- Bi4 Cu3 O14 V2 in P$\bar{1}$, triclinic: r2SCAN shifted to the HSE06 gap n (λ = 589 nm, E at 21° to b) 2.16, refractive index at 29° from [001] at a wavelength of 589 nm 2.24, RI at 589 nm (vibration direction 18° from a) 2.32
- K3FeAs2O6 in P-3m1: r2SCAN+U shifted to the HSE06 gap refractive index for 589 nm light polarised normal to the c axis 2.12, refractive index along the c axis at 589 nm 1.96